Calculated properties

We ran DFT (r2SCAN) on an O atom (bonded to 3 In and 1 Zn; 3.29 Å from the defect) at an O vacancy (charge +2; the missing O was bonded to 2 In and 1 Zn; nearest metals In at 1.9 Å, Zn at 2.0 Å, In at 2.2 Å, In at 3.0 Å and In at 3.2 Å) in amorphous In-Zn oxide (In:Zn = 5:1) (remark: not checked against measurements; a learned potential made the glass; the structure isn't a minimum in HSE06; without the cell's charged background, about 0.2 eV higher per unit of positive charge; with the core hole its sign may differ) and found that its O 1s binding energy shift in the initial-state approximation, relative to the O mean in the pristine film is 0.09 eV and its initial-state oxygen 1s core-electron binding energy minus that of the same atom without the defect is -0.18 eV. When a surface Si atom (bonded to 4 Co and 2 Si, and to Hf of the adsorbate; 1.5 Å below the adsorbate-free surface's top heavy atom) beside reacted HfCl4 (split into Cl3Hf (on Co and Si) and Cl (on Co and Si)) on bare CoSi2(111), ending in a Si-Co-Si trilayer (coverage 0.91 per nm²) is calculated with r2SCAN ΔSCF on r2SCAN+rVV10 geometries (remark: its lab check passed, but had no case like this; other products may be lower), the Fermi-referenced Si 2p3/2 XPS binding energy calibrated to a single measured peak is 99.33 eV, the silicon 2p3/2 core-electron binding energy shift (ΔCEBE) from the same level in the substrate is -0.06 eV, the Si 2p3/2 initial-state shift vs. the substrate line is 0.01 eV and the ΔBE_final(Si 2p3/2) vs. substrate peak is -0.07 eV. When C_Si–Cᵢ in diamond cubic Si (space group Fd-3m) (charge -1, spin 1/2, about C2v symmetry, nucleus: Si with 1 C at 1.89 Å and 3 Si at 2.35 to 2.42 Å, 1.89 Å from the atom with the most spin, mean of 2 alike) is calculated with r2SCAN on HSE06 geometries, the local spin population from Voronoi analysis is 0.003 electrons. We ran r2SCAN+rVV10 on an isolated slab with 5 metal-atom layers built from bulk antipolar Pbca Hf₀.₅Zr₀.₅O₂ in the (211) orientation (indexed on a 10.0 × 5.2 × 5.1 Å cell, Hf and Zr in alternate planes, with 4 H2O taken up on each face per 90 Å² cell) (remark: not checked against measurements; sensitive to the arrangement of H) and found that its average metal–oxygen bond distance for O bonded to 3 cations on the side with the lower vacuum level is 2.14 Å, its mean Bader charge on O atoms coordinated by 3 cations on the lower-vacuum-level face is -1.32 e, its average metal–oxygen bond distance for O bonded to 4 cations on the side with the lower vacuum level is 2.17 Å, its mean Bader charge on O atoms coordinated by 4 cations on the lower-vacuum-level face is -1.34 e, its average cation–OH bond length for OH coordinated to 1 cation on the lower-vacuum-level face is 2.10 Å and its mean Bader charge on OH coordinated to 1 cation on the lower-vacuum-level side is -0.69 e. When the gas-phase dissociative electron attachment e⁻ + MoCl4(OEt) → MoCl4 + OEt⁻ is calculated with r2SCAN-D4//ωB97X-D3(BJ) (remark: not checked against measurements), the minimum energy thermochemically required for the reaction at 0 K is 0.82 eV. When gaseous SiMe2(NHMe) (name: dimethyl(methylamido)silicon) is calculated with B2GP-PLYP-D3(BJ)//ωB97X-D3(BJ) (remark: not checked against measurements), the ionisation energy (vertical) is 6.55 eV, the IP_ad is 5.46 eV, the vertical electron affinity is 0.08 eV, the adiabatic electron affinity E_ea is 0.67 eV and the first VDE of the corresponding monoanion is 1.40 eV. When the reaction OH* + BuCCH → C6H9* + H2O (BuCCH = 1-hexyne) on methylated amorphous SiO₂ with 2.8 Si-CH₃/nm² and 1.4 OH/nm² (model of SiOCH) (1.45 nm² cell, gas at 10 Pa) is calculated with transition-state theory on optB88-vdW//r2SCAN+rVV10 (remark: r2SCAN+rVV10 missed its lab check on sticking probabilities; one patch of a glass that a learned potential made; the slab may have a lower form; with estimated vibrations), the log10(r_net / s⁻¹) per site at 150 °C, competing reactions neglected is -16.6, the log10(r_net / s⁻¹) per site at 250 °C, competing reactions neglected is -13.6, the log10(r_net / s⁻¹) per site at 350 °C, competing reactions neglected is -11.6 and the log10(r_net / s⁻¹) per site at 450 °C, competing reactions neglected is -10.1. When Mg_Si–Hᵢ in 4H-SiC (4H polytype, charge -1, on the Si site with 4 C at 1.88 to 1.89 Å, atom: C with 1 H at 1.09 Å, 3 Si at 1.87 to 1.88 Å and 1 Mg at 2.55 Å, 1.1 Å from the defect) is calculated with r2SCAN ΔSCF (remark: such values missed their lab check), the C 1s initial-state CLS vs. the equivalent site in defect-free bulk is -0.09 eV and the final-state contribution to the C 1s core-level shift relative to the same site in the perfect crystal is 0.16 eV. We ran collision-limit rate theory on PW6B95-D3(BJ)//ωB97X-D3(BJ) on the exchange reaction MoO₂F₂(g) + Al(CH₃)₂Cl(g) → MoO₂ClF(g) + Al(CH₃)₂F(g) (remark: not checked against measurements; no saddle was found, and the real rate may be far lower) and found that its log10 rate constant (upper bound, cm3 molecule-1 s-1, 100 °C, high-P limit) is -9.5, its log10 rate constant (upper bound, cm3 molecule-1 s-1, 200 °C, high-P limit) is -9.5, its log10 rate constant (upper bound, cm3 molecule-1 s-1, 300 °C, high-P limit) is -9.5 and its log10 rate constant (upper bound, cm3 molecule-1 s-1, 400 °C, high-P limit) is -9.4. We ran hybrid DFT (HSE06) on an O vacancy holding two H (charge +1; as two H on metals; the missing O was bonded to 2 In and 1 Zn; nearest metals Zn at 1.8 Å, In at 2.1 Å, In at 2.2 Å, In at 3.2 Å and In at 3.4 Å) in non-crystalline In-Zn oxide of metal composition In:Zn = 1:1 (remark: not checked against measurements; a learned potential made the glass; the structure isn't a minimum in HSE06) and found that its excess energy over the mean of the next higher and next lower charge states (positive means never the ground state) is 2.46 eV. We ran r2SCAN + T-matrix and Boltzmann transport on Ge_Ga in hexagonal GaN (charge +1, no free-carrier scattering, 1e20 defects/cm³, averaged over directions) (remark: this method missed its lab check on dopants that give free carriers; the defect's scattering is probably a little low) and found that its phononic thermal conductivity k_ph at 200 K is 350 W/m-K, its phononic thermal conductivity k_ph at 400 K is 153 W/m-K and its phononic thermal conductivity k_ph at 600 K is 98.5 W/m-K. We ran ωB97M-V without VV10//ωB97X-D3(BJ) on gaseous Hf(iPr)Cl3 (name: trichloro(isopropyl)hafnium) and found that its dipole moment is 1.59 D. When the elementary step Ta(C₂H₄)Br₄* + * → TaBr₄* + C₂H₄* on Al-terminated Al₃Ta(110) is calculated with RPBE//rev-vdW-DF2, the activation energy from the adsorbed reactant is 0.51 eV. We ran TASK on extra O atom at an interstitial site near the amorphous Al₂O₃/amorphous InGaZnO₄ interface (2.3 Å into the amorphous Al2O3 from interface 1, bonded to 1 Al + 1 In + 1 O at charge +1, bonded to 2 Al + 1 In at charge -2) (remark: one site in one model; shallow levels aren't counted; includes a wider rearrangement of the stack; the defect moves or rebonds away from this site) and found that its q(E_F = E_VBM), a-InGaZnO₄ is 1 e and its q(E_F = E_CBM), a-InGaZnO₄ is -2 e. We ran r2SCAN-D4//ωB97X-D3(BJ) on the gas-phase reaction MoO2Br2 + SiCl(OSiH3)3 → MoO(OSi(OSiH3)3)Br2Cl (second reactant: a molecular model of a chloride; surface modeled: silica) (remark: not checked against measurements; another of the model's groups binds in the highest saddle, which may lie too low) and found that its 298 K activation enthalpy for the singlet channel measured from the separated-reactant asymptote is 66.0 kJ mol⁻¹. When a vacancy of O in anatase TiO2 (space group I41/amd) (charge +2, atom: Ti with 5 O at 1.80 to 1.93 Å, 1.8 Å from the defect) is calculated with r2SCAN ΔSCF (remark: such values missed their lab check, which had only other elements), the Ti 2p core-level shift (CLS) referenced to the ideal bulk crystal is -0.21 eV, the initial-state contribution to the Ti 2p core-level shift relative to the perfect crystal is -0.42 eV and the screening contribution to the Ti 2p binding-energy shift with respect to the pristine crystal is 0.21 eV.